Calculated properties

free-standing (001) slab of monoclinic (P21/c) ZrO2 with 6 cation layers, 2×1 cell, bare, 2 La on Zr sites and 1 O vacancy per 54 Å² cell, dopants in the outermost cation layer
functional: r2SCAN+rVV10
remark: not checked against measurements; includes a lasting rearrangement of the host
E_sol (from h-La2O3, releasing m-ZrO2): -0.685 eV per La
change in vacuum-level offset upon doping (face nearer the dopants minus far face): -2.11 eV